Sr2(PF6)2ClF (space group C2) / DFT-r2SCAN / D_calc: 3.30 g/cm^3 / cohesive energy per atom: 4.47 eV per atom
Rb2ZrAs2 (space group P-3m1) / r2SCAN+rVV10 / D_calc: 3.82 g/cm^3 / energy above the lowest-energy combination of other phases: 165 meV per atom / cohesive energy per atom: 3.45 eV per atom / DOS(EF): 0.40 per eV per atom